monoclinic HfO2 [P2_1/c], Re_Hf defect, spin-polarized, total moment 0 μB at charge state +3 and 1 μB at charge state +2
functional: HSE06
remark: such energies were too low in their lab check
vertical emission energy for radiative electron capture at charge state +3: 3.57 eV
vertical absorption energy for exciting an electron from the defect at charge +2 to the conduction band: 5.36 eV